Compound & Case & Theory & Remark & Result \\
\hline
non-crystalline In-Zn oxide of metal composition In:Zn = 5:1 & O atom (bonded to 3 In and 1 Zn; to 5 In without the defect; 2.31 Å from the defect) at an O vacancy (charge +2; the missing O was bonded to 3 In and 1 Zn; nearest metals Zn at 1.3 Å, In at 2.3 Å, In at 2.4 Å, In at 2.9 Å and Zn at 3.2 Å) & HSE06 on r2SCAN geometries & such values missed their lab check; a learned potential made the glass; includes a lasting rearrangement of the glass & nuclear quadrupole coupling constant C_Q of ¹⁷O 3.78 MHz \\
non-crystalline In-Ga oxide of metal composition In:Ga = 1:5 & O atom (bonded to 3 Ga at 1.84 to 1.89 Å) (the highest in coupling of 3 such), no defects, quench #6 & LAK on r2SCAN geometries & such values missed their lab check; a learned potential made the glass & nuclear quadrupole coupling constant C_Q of ¹⁷O 5.52 MHz \\
non-crystalline In-Ga oxide of metal composition In:Ga = 2:1 & O atom (bonded to 3 In; 2.62 Å from the defect) at an O vacancy with one H 4.3 Å away (charge -1; as H on metal; the missing O was bonded to 2 In and 1 Ga; the metals nearest to the vacant site are In at 1.8 Å, In at 2.0 Å, In at 2.2 Å, In at 2.3 Å and In at 3.8 Å) & HSE06 on r2SCAN geometries & such values missed their lab check; a learned potential made the glass; it may ionize in a larger cell; metals trap two of the electrons, and in HSE06 such forms are almost never as stable as charge +1 & nuclear quadrupole coupling constant C_Q of ¹⁷O 4.99 MHz \\
non-crystalline In-Ga oxide of metal composition In:Ga = 1:1 & O atom (bonded to 2 In and 1 Ga; 3.61 Å from the defect) at an O vacancy (charge +2; the missing O was bonded to 1 In and 2 Ga; nearest metals Ga at 2.2 Å, Ga at 2.3 Å, In at 2.5 Å, Ga at 2.8 Å and Ga at 3.6 Å) & DFT (r2SCAN) & such values missed their lab check; a learned potential made the glass & nuclear quadrupole coupling constant C_Q of ¹⁷O 3.94 MHz; quadrupolar asymmetry parameter η$_{Q}$ 0.64 \\